First-principles data

sphalerite-type cadmium telluride, lead-for-cadmium substitution, atoms exchanged with reservoirs of the pure elements / hybrid DFT (HSE06) (remark: not checked against measurements) / formation energy with Fermi level in mid gap: 1.17 eV / most stable charge with Fermi level in mid gap: 0.00 e / formation energy with Fermi level at valence band top (charge +2): 0.60 eV / formation energy with Fermi level at valence band top (charge +1): 0.66 eV / formation energy with Fermi level at valence band top (charge 0): 1.17 eV
1T-HfS2 (P-3m1), Co on Hf's site, with the pure elements as reservoirs / rev-vdW-DF2 with HSE06 band edges (remark: not checked against measurements) / formation energy with Fermi level in mid gap: 4.78 eV / most stable charge with Fermi level in mid gap: -1 e
alpha-arsenic tritelluride (C2/m), potassium-for-arsenic substitution, 4i Wyckoff site, 3 Te neighbours, mean distance 2.67 Å, chemical potentials set to the elemental phases / hybrid DFT (HSE06) (remark: a lower state may be missing; not checked against measurements) / formation energy with Fermi level in mid gap: -0.98 eV / most stable charge with Fermi level in mid gap: -2 e / formation energy with Fermi level at valence band top (charge -2): -0.25 eV
tetragonal perovskite BTO, calcium-for-barium substitution, atoms exchanged with reservoirs of the pure elements / rev-vdW-DF2 with HSE06 band edges (remark: the perfect host is probably unstable at 0 K; not checked against measurements) / formation energy with Fermi level in mid gap: 0.33 eV / most stable charge with Fermi level in mid gap: 0.00 e
alpha-gallium(III) oxide, silver interstitial, atoms exchanged with reservoirs of the pure elements / r2SCAN with HSE06 band edges (remark: a lower state may be missing; not checked against measurements) / formation energy with Fermi level in mid gap: 5.33 eV / most stable charge with Fermi level in mid gap: 1 e
cubic boron arsenide (F-43m), palladium interstitial, atoms exchanged with reservoirs of the pure elements / rev-vdW-DF2 with HSE06 band edges (remark: a lower state may be missing; not checked against measurements) / formation energy with Fermi level in mid gap: 4.41 eV / most stable charge with Fermi level in mid gap: 0.00 e
rhombohedral yttrium oxyfluoride, lead-for-yttrium substitution, atoms exchanged with reservoirs of the pure elements / rev-vdW-DF2 with HSE06 band edges (remark: not checked against measurements) / formation energy with Fermi level in mid gap: 6.86 eV / most stable charge with Fermi level in mid gap: -1 e
GaAlSb2 (P-4m2), interstitial P, an ordered alloy, with the pure elements as reservoirs / rev-vdW-DF2 with HSE06 band edges (remark: a lower state may be missing; not checked against measurements) / formation energy with Fermi level in mid gap: 2.10 eV / most stable charge with Fermi level in mid gap: -1 e
antimonselite (antimony triselenide), oxygen interstitial, atoms exchanged with reservoirs of the pure elements / rev-vdW-DF2 with HSE06 band edges (remark: a lower state may be missing; not checked against measurements) / formation energy with Fermi level in mid gap: -1.03 eV / most stable charge with Fermi level in mid gap: -2 e
Aurivillius-phase SrBi2Ta2O9 (Cmc21), C on Bi's site, with the pure elements as reservoirs / r2SCAN with HSE06 band edges (remark: not checked against measurements) / formation energy with Fermi level in mid gap: 0.93 eV / most stable charge with Fermi level in mid gap: 1 e
InAl3P4 (P-43m), C on Al's site, an ordered alloy, with the pure elements as reservoirs / rev-vdW-DF2 with HSE06 band edges (remark: not checked against measurements) / formation energy with Fermi level in mid gap: 4.80 eV / most stable charge with Fermi level in mid gap: 1 e
tungstenite (tungsten disulphide) (P6_3/mmc), erbium-for-tungsten substitution, atoms exchanged with reservoirs of the pure elements / hybrid DFT (HSE06) (remark: a hybrid suits this metal reservoir poorly; the guest's 4f shell is frozen; not checked against measurements) / formation energy with Fermi level in mid gap: 0.19 eV
tetragonal PTO, platinum-for-lead substitution, atoms exchanged with reservoirs of the pure elements / rev-vdW-DF2 with HSE06 band edges (remark: not checked against measurements) / formation energy with Fermi level in mid gap: 2.94 eV / most stable charge with Fermi level in mid gap: 0.00 e
GaAl3P4 (P-43m), tin-for-aluminum substitution, ordered structure, atoms exchanged with the bulk elements / hybrid DFT (HSE06) (remark: not checked against measurements) / formation energy with Fermi level in mid gap: 1.45 eV / most stable charge with Fermi level in mid gap: 1 e / formation energy with Fermi level at valence band top (charge +1): 0.29 eV
c-boron phosphide, calcium-for-boron substitution, atoms exchanged with reservoirs of the pure elements / hybrid DFT (HSE06) (remark: not checked against measurements) / formation energy with Fermi level in mid gap: 5.95 eV / most stable charge with Fermi level in mid gap: 0.00 e / formation energy with Fermi level at valence band top (charge 0): 5.95 eV / formation energy with Fermi level at valence band top (charge -1): 7.36 eV
rhombohedral Bi2Se3 (R-3m), interstitial Si, with the pure elements as reservoirs / rev-vdW-DF2 with HSE06 band edges (remark: a lower state may be missing; not checked against measurements) / formation energy with Fermi level in mid gap: 0.21 eV / most stable charge with Fermi level in mid gap: 4 e